TM gives rhombohedral Ta2RuCo3 (R-3m) (remark: doubtful: it includes the strain energy of another functional's geometry) a formation energy from the elements of -0.2 eV per atom. GGA-PBEsol gives tetragonal La2Pt4Al3Si (P-4m2) a formation energy from the elements of -1.1 eV per atom. GGA-PBEsol predicts that monoclinic Ba3Ag2Sb4 (C2/m) has a formation energy from the elements of -0.7 eV per atom. BLYP gives tetragonal Mg3TaAu4 (P4/mmm) a formation energy from the elements of -0.5 eV per atom. GGA-PBEsol gives rhombohedral AgNi2Sn4 (R-3m) a formation energy from the elements of -0.2 eV per atom. rSCAN predicts that trigonal AcFeO6I (P312) (remark: doubtful: it includes the strain energy of another functional's geometry) has a formation energy from the elements of -1.8 eV per atom. LDA gives KCoO2 (R-3m) (remark: doubtful: it includes the strain energy of another functional's geometry) a formation energy from the elements of -1.5 eV per atom. r²SCAN gives orthorhombic RhCu5 (Cmmm) a formation energy from the elements of 0.0 eV per atom. r²SCAN predicts that hexagonal Fe6GaSn (P-6m2) has a formation energy from the elements of 0.0 eV per atom. GGA-PBEsol gives ScInGaTiO6 (R3) a formation energy from the elements of -2.5 eV per atom. WC gives tetragonal CoCu2 (I4/mmm) (remark: doubtful: it includes the strain energy of another functional's geometry) a formation energy from the elements of 0.1 eV per atom. GGA-PBEsol gives tetragonal AgAlGeO4 (I-4) (I-4 order with 33% unlike pairs) a formation energy from the elements of -1.8 eV per atom. r²SCAN predicts that TiPt9Cu2 (I4/mmm) (I4/mmm order with 67% unlike pairs) has a formation energy from the elements of -0.4 eV per atom. r2SCAN+rVV10 predicts that rhombohedral Ti5Al2C2N (R-3m) (remark: doubtful: it includes the strain energy of another functional's geometry) has a formation energy from the elements of -1.1 eV per atom. GGA-PBEsol gives trigonal BaSrRh2O6 (P3m1) a formation energy from the elements of -1.7 eV per atom. MACE-MPA-0 (machine-learned potential) predicts that CoB (I41/amd) has a formation energy from the elements of -0.3 eV per atom. SevenNet-l3i5 (machine-learned potential) gives Hg2Ge2PAs3 (Pc) a formation energy from the elements of 0.0 eV per atom. GGA-PBEsol predicts that GeHfO3 (Pm-3m) (remark: doubtful: two programs disagree under PBEsol) has a formation energy from the elements of -2.1 eV per atom. r²SCAN gives PbSi7C3Ge5 (R3m) a formation energy from the elements of 0.4 eV per atom. MS2 predicts that triclinic Sr4Cu4TeSSe4 (P-1) (remark: doubtful: it includes the strain energy of another functional's geometry) has a formation energy from the elements of -1.1 eV per atom. MS-B86bl predicts that Ta2Ge (I4/mmm) has a formation energy from the elements of -0.2 eV per atom. GGA-PBEsol gives orthorhombic Y3SiN (Cmcm) a formation energy from the elements of -1.1 eV per atom. MACE-MPA-0 (machine-learned potential) predicts that monoclinic Cs4CdZnSi2 (C2/m) has a formation energy from the elements of 0.0 eV per atom. GGA-PBEsol predicts that hexagonal TiNiAl (P6_3/mmc) has a formation energy from the elements of -0.5 eV per atom.